Simulation summary

Calculations on an interstitial Fe solute atom in hydrogenated amorphous silicon carbonitride SiCN:H (39% H) (energetically preferred site of each cell, arithmetic mean over cells) with r2SCAN+rVV10 on r2SCAN geometries (remark: not checked against measurements; the glass is a bond-switching model; charge or spin leaves the guest in some cells; an electronic state is unsure; inside a band) yield a transition level above valence band (+3/+2) of -1.24 eV.
Calculations on the fluorine–yttrium complex (F(O)–Y(Zr)) in monoclinic zirconia (P2_1/c, no. 14) (lowest-energy structure taken separately for each charge) with HSE06 (remark: not checked against measurements) yield a transition level above valence band (+1/0) of 0.30 eV, a pressure coefficient of the transition level's height above the valence band (+1/0) of -1 meV/GPa and a pressure coefficient of the transition level's depth below the conduction band (+1/0) of -2 meV/GPa.
With r2SCAN+rVV10 with HSE06 band edges, we obtain for a beryllium-on-molybdenum substitution (Be(Mo)) in hexagonal molybdenum ditelluride (remark: not converged with the cell's size; a charge may not be stable) a transition level above valence band (0/-1) of 0.64 eV and a transition level below conduction band (0/-1) of 0.55 eV.
With r²SCAN, we obtain for the hafnium–nitrogen complex (Hf(Al)–N(O)) in corundum (alumina) (lowest-energy structure taken separately for each charge) (remark: not checked against measurements) a transition level above valence band (+1/0) of 1.44 eV, a pressure coefficient of the transition level's height above the valence band (+1/0) of 0 meV/GPa and a pressure coefficient of the transition level's depth below the conduction band (+1/0) of 50 meV/GPa.
Calculations on a rhodium-on-yttrium substitution (Rh(Y)) in monoclinic YAl3N4 (Cm, no. 8) (ordered alloy) with r2SCAN with HSE06 band edges (remark: less sure for a partly filled d or f shell; a charge may not be stable; an unsure finite-size correction; the host's gap may be too narrow) yield a transition level above valence band (-2/-3) of 3.71 eV and a transition level below conduction band (-2/-3) of 0.00 eV.
Calculations on Sc on Hf's site next to Y on Zr's site in HfZrO4 (Pc) (an ordered alloy, in its lowest form at each charge) with DD-r2SCAN (remark: the pair may not be bound; not checked against measurements) yield a transition level above valence band (0/-2) of 1.29 eV, a pressure coefficient of the transition level's height above the valence band (0/-2) of -8 meV/GPa and a pressure coefficient of the transition level's depth below the conduction band (0/-2) of 22 meV/GPa.
Calculations on Bi on Si's site next to interstitial C in diamond cubic Si (Fd-3m) (net spin 1 μB at charge 0 and 0 μB at charge -1) with HISS (remark: this method missed its lab check) yield a transition level above valence band (0/-1) of 1.07 eV and a transition level below conduction band (0/-1) of 0.35 eV.
With r2SCAN+rVV10 with HSE06 band edges, we obtain for a barium-on-germanium substitution (Ba(Ge)) in cristobalite-like germanium diselenide (I-42d, no. 122) (remark: a charge may not be stable) a transition level above valence band (+2/+1) of 0.51 eV, a transition level below conduction band (+2/+1) of 1.86 eV, a transition level above valence band (+1/0) of 0.71 eV and a transition level below conduction band (+1/0) of 1.66 eV.
With HSE06, we obtain for B on Si's site next to Mg on Si's site in 4H-SiC (P63mc) (on the quasi-cubic site of Si and the quasi-cubic site of Si, net spin 1 μB at charge -2 and 0 μB at charge -3, in a metastable form at charge -3) (remark: the pair isn't bound at some charges) a transition level above valence band (-2/-3) of 2.13 eV and a transition level below conduction band (-2/-3) of 1.01 eV.
With G0W0 from r2SCAN + r2SCAN relaxation energies, we obtain for interstitial Pd in HfSiO4 (I41/amd) (remark: a lower state may be missing; less sure for a partly filled d or f shell; the carriers may be the host's own; a charge may not be stable; the host's gap may be too narrow; not converged with the cell's size; not checked against measurements) a transition level above valence band (-2/-4) of 7.36 eV.
With HSE06, we obtain for Ag on Ga's site in Ga3AlP4 (P-43m) (an ordered alloy) (remark: less sure for a partly filled d or f shell) a transition level above valence band (0/-1) of 0.58 eV, a transition level below conduction band (0/-1) of 1.71 eV, a transition level above valence band (-1/-2) of 1.01 eV and a transition level below conduction band (-1/-2) of 1.28 eV.
With r²SCAN, we obtain for an oxygen vacancy (V(O)) in rhombohedral perovskite lanthanum aluminate (net spin moment: 0 μB for charge +2, 1 μB for charge +1) (remark: this method missed its lab check) a transition level above valence band (+2/+1) of 2.74 eV and a transition level below conduction band (+2/+1) of 1.65 eV.